Computed values

compound, case, functional, remark, number of contacts per unit area between film O and electrode Pd atoms [per nm²], shortest O(film)–Pd(electrode) distance [Å], average O(film)–Pd(electrode) contact distance [Å], number of contacts per unit area between film Ti and electrode Pd atoms [per nm²], shortest Ti(film)–Pd(electrode) distance [Å], average Ti(film)–Pd(electrode) contact distance [Å]
short-circuited bottom SrRuO3(001) (SrO-terminated) / tetragonal P4mm BaTiO3(001) / top Pd(001) capacitor, "17 cation planes thick, ending in TiO2, cubic perovskite SrRuO3 and fcc Pd strained to fit the film, abrupt single-domain model, polarized away from the top interface, reached by spontaneous reversal from the opposite polarity, at the interface that the polarization points away from", r2SCAN+rVV10, not checked against measurements, 12.7, 2.12, 2.12, 25.4, 2.97, 2.97